Computed values

Crystal & Space group & Functional & Remark & Formation energy [eV per atom] \\
\hline
tetragonal Y$_2$SiS & #141 & SOGGA11 & doubtful: it includes the strain energy of another functional's geometry & -1.57 \\
monoclinic SrMg$_5$Se$_6$ & #12 & SCAN+rVV10 & doubtful: it includes the strain energy of another functional's geometry & -1.54 \\
trigonal ZrTa$_3$Al$_2$C$_2$ & #156 & DFT-HSE06 & doubtful: it includes the strain energy of another functional's geometry & -0.70 \\
ordered GaTe$_{0.25}$Se$_{0.25}$S$_{0.5}$ & #8 & rev-vdW-DF2 & - & -0.55 \\
tetragonal Tl$_2$TeCl$_4$Br$_2$ & #87 & DFT-PBEsol & - & -0.81 \\
tetragonal IrNiSi & #129 & DFT-PBEsol & - & -0.51 \\
triclinic W$_4$Ru$_6$NiPt & #1 & vdW-DF2 & doubtful: it includes the strain energy of another functional's geometry & 0.18 \\
RbCuH2 & Fd-3m & MACE-MPA-0 (machine-learned potential) & - & -0.12 \\